Crystal, Space group, Case, Functional, Result
trigonal Hf2SnS2Se4, P3m1, "ε_[11-20] = -1%, uniaxial", r²SCAN+D3(BJ), "E_strain 0.953 meV per atom; σ (uniaxial, tension positive) -1.254 GPa"
tetragonal HfNb2Mo, P4/mmm, "[001], [100] shear strain component = +4.5%", PET-OMAD-S (machine-learned potential), E_strain 4.182 meV per atom; shear stress σs 1.712 GPa
ZnAl2O4 spinel, -, "(110) biaxial strain, ε = -1%", r²SCAN+D3(BJ)-ATM, E_strain 2.547 meV per atom; average of the two in-plane principal stresses (tension taken as positive) -4.389 GPa
baddeleyite-type TaNO, -, "(010) biaxial strain, ε = +0.8%", PET-OMAD-S+D3(BJ) (machine-learned potential), E_strain 1.954 meV per atom; average of the two in-plane principal stresses (tension taken as positive) 3.840 GPa